DFT results

Crystal & Space group & System & Theory & Result & measured \\
\hline
Li2TaNbO6 & No. 83 & at p = 8 GPa & MACE-MPA-0 (machine-learned potential) & volume 11 Å³ per atom & - \\
TiO2-II & - & +1% biaxial strain parallel to (100) & LDA & longest distance from O to its first shell of neighbours 2.060 Å; strain normal to the (100) plane -1.112 % & - \\
wurtzite SiC & - & - & LDA & computed smallest direct gap 3.872 eV & SiC (cubic, F-43m): smallest direct gap 6.0 eV (300 K) \\
Sn3Si2GeO12 & No. 3 & at p = 2.5 GPa & PBE & mean electron effective mass 0.40 electron masses & - \\
InGa2Al2P5 & No. 8 & lattice parameters set to InGa2Al2As5 values & PBE & mean electron effective mass 0.08 electron masses & - \\
B2NP & No. 187 & - & PBE+D3 & formation energy 0.1 eV per atom & - \\
ordered NbS0.5Se1.5 & - & two-dimensional crystal & r2SCAN & work function 5.7 eV & - \\
SrCdSnH2 & No. 156 & - & PBEsol & elastic constant C44 30.50 GPa & - \\